- TiP-type PZr: DFT-PBEsol resistivity at 300 K 24.7 μΩ cm
- BNaO$_{7}$P$_{2}$ (Cmce, #64): r²SCAN+rVV10 formation energy -2.44 eV/atom
- Cl$_{6}$Cs$_{2}$CuSc (I4/mmm, #139), NM calculation: hybrid DFT (HSE06) calculated least direct gap 3.81 eV, density 3.54 g/cm³
- CsO$_{2}$Sb (C2/c, #15): a calculation of effective masses (r²SCAN on HSE06's structure, without spin-orbit coupling) mean hole mass in r2SCAN 3.14 mₑ, density-of-states mass of the electrons 1.54 mₑ, electron mass in the lightest direction 0.78 mₑ, electron mass in the heaviest direction 1.34 mₑ, electrons' distance to the next band at their edge 0.99 eV, density-of-states mass of the holes 7.99 mₑ
- CsRb2SbO3 (P213): DFT (r2SCAN) magnetic moment 0.00 μB/atom
- Ca$_{3}$GeTe$_{4}$ (R3m, #160): r²SCAN+rVV10 magnetic moment 0.00 μB/atom
- B$_{2}$BaO$_{6}$Po (R$\bar{3}$, #148): DFT (r2SCAN) magnetic moment 0.00 μB/atom
- A15 Mo$_{3}$Si (Pm$\bar{3}$n, #223): a calculation of the electrons' pair interaction (RPA screening on LDA's bands) screened Coulomb repulsion μ 0.18
- Nb$_{3}$Te$_{4}$ (P6$_{3}$/m, #176): r²SCAN+rVV10, from the Fermi surface mean plasma frequency 1.61 eV
- Sc$_{5}$Te$_{8}$Tl (C2/m, #12): r²SCAN+rVV10 magnetic moment 0.00 μB/atom
- As$_{2}$CsPdTl (Pmma, #51): DFT (r2SCAN) formation energy -0.38 eV/atom
- InLi$_{2}$Zr (Fm$\bar{3}$m, #225): DFT (r2SCAN) density 5.24 g/cm³, cohesive energy 2.92 eV/atom, states at Fermi level 0.41 per eV per atom